Calculated properties

- scheelite-type NaReO4(101) surface, Na-terminated, with O beneath, from the bulk band edges: HSE06 electron affinity 3.1 eV
- Mo2CoB2 (Immm), (011) surface, ending in half a plane of Co over MoB: r2SCAN surface energy σ 3.8 J/m2